Crystal, Space group, Case, Method, Remark, Result
AlZn2CuTe4, I-42m, -, DFT (r2SCAN), -, ordinary refractive index 2.870; n_c 2.864
UCu2Ba2S5, C2/m, at 300 kelvin, DFT (r2SCAN), -, median MFP of heat-carrying phonons 29 nm; median v_g of heat-carrying phonons 2.0 km/s; κ-weighted median phonon relaxation time 13 ps
Li2O2, P-62m, -, DFT (r2SCAN), -, longitudinal e_max 0.22 C/m2; effective d_33 along the optimum direction 1.7 pC/N; maximum piezoelectric strain constant in shear 3.3 pC/N; magnitude of the piezoelectric charge constant under hydrostatic pressure 0.0 pC/N; largest longitudinal piezoelectric voltage constant 27.6 mV m/N; highest electromechanical coupling constant K² (thickness mode) 0.4 %
HoLiGe, P-62m, positive charge carriers (holes), r2SCAN with spin–orbit coupling, "The undoped crystal's own electrons and holes change the coefficient by 10 μV/K or more up to 10²⁰ per cm³ at 300 K, up to 10²⁰ at 600 K and up to 10²¹ at 900 K, and the second set's often at heavier doping and lower temperature too. Those values, of which some even have their sign reversed, hang on the overlap, and on giving electrons and holes the same relaxation time. r2SCAN can close a real gap. In the DFT code and without spin-orbit coupling, HSE06 gives these bands no gap", Seebeck coefficient S at T = 600 K and doping concentration 1e+18 cm⁻³ -32 μV K⁻¹; Seebeck coefficient S at T = 600 K and doping concentration 1e+19 cm⁻³ -29 μV K⁻¹; Seebeck coefficient S at T = 600 K and doping concentration 1e+20 cm⁻³ 9 μV K⁻¹; Seebeck coefficient S at T = 600 K and doping concentration 1e+21 cm⁻³ 63 μV K⁻¹
Y3ScS6, P21/m, electrons, r2SCAN with spin–orbit coupling, -, Seebeck coefficient S at T = 600 K and doping concentration 1e+18 cm⁻³ -581 μV K⁻¹; Seebeck coefficient S at T = 600 K and doping concentration 1e+19 cm⁻³ -383 μV K⁻¹; Seebeck coefficient S at T = 600 K and doping concentration 1e+20 cm⁻³ -190 μV K⁻¹; Seebeck coefficient S at T = 600 K and doping concentration 1e+21 cm⁻³ -38 μV K⁻¹
MgCd2O3, P-3m1, electrons, HSE06 with spin–orbit coupling, -, Seebeck coefficient S at T = 300 K and doping concentration 1e+18 cm⁻³ -303 μV K⁻¹; Seebeck coefficient S at T = 300 K and doping concentration 1e+19 cm⁻³ -128 μV K⁻¹; Seebeck coefficient S at T = 300 K and doping concentration 1e+20 cm⁻³ -34 μV K⁻¹
SnTiHfO6, P42nm, at 300 kelvin, DFT (r2SCAN), -, lattice thermal conductivity κ_L 8.2 W/(m·K); isotopically pure lattice thermal conductivity 8.2 W/(m·K); κ_ph with boundary scattering for 100 nm grains 5.2 W/(m·K); lattice component of thermal diffusivity 3.0 mm²/s; volumetric heat capacity at constant volume 2.68 MJ/(m³ K); heat-capacity-weighted mean anharmonic linewidth relative to frequency (%) 2.2
GaMnTeO6, C2/c, at 300 kelvin, r2SCAN+U, -, median MFP of heat-carrying phonons 36 nm; median v_g of heat-carrying phonons 3.4 km/s; κ-weighted median phonon relaxation time 10 ps